| crystal | space group | system | functional | remark | result |
|---|---|---|---|---|---|
| HfZr3O8 | Cmmm | at 6 GPa | DFT-PBEsol | doubtful | hole mass (harmonic mean over directions) 0.700 m_e |
| Pb$_{2}$ZrHfO$_{6}$ | Fm-3m | - | DFT-PBE | doubtful | hole mass (harmonic mean over directions) 1.660 m_e |
| Ga3AlB2N6 | Cm | - | r²SCAN+D3(BJ) | doubtful | hole mass (harmonic mean over directions) 0.740 m_e |
| ordered Al$_{1.5}$Ga$_{0.5}$Se$_{3}$ | R3 | - | DFT (r2SCAN) | - | hole mass (harmonic mean over directions) 0.502 m_e |
| ordered Mg$_{0.5}$Zn$_{0.5}$O | Cm | (001) biaxial strain, ε$_{∥}$ = +3%, ε$_{⊥}$ = 0 | DFT-PBEsol | - | hole mass (harmonic mean over directions) 0.816 m_e; energy relative to the unstrained cell 17.78 meV/atom; mean in-plane stress, positive in tension 7.820 GPa |
| cubic CaSnO$_{3}$ | - | under an applied pressure of 1.5 GPa | DFT (r2SCAN) | doubtful | hole mass (harmonic mean over directions) 1.029 m_e |
| CdSnZn$_{2}$O$_{4}$ | C2/m | - | DFT (LDA) | - | hole mass (harmonic mean over directions) 1.749 m_e |
| Li2BiNbO6 | R3 | - | DFT (r2SCAN) | doubtful | hole mass (harmonic mean over directions) 2.410 m_e |